Task: estimate the DFT-HSE06 result for In4CuAg2(1 1 0) (C2/m) (12.2 Å thick).
Answer: WF 4.0 eV

Q: What does DFT-PBEsol give for Bi substituting for S (next to 3 Ti) in a sheet of ZrTi2Sn2S10 (1 in 30) (remark: doubtful)?
A: The WF is 5.4 eV.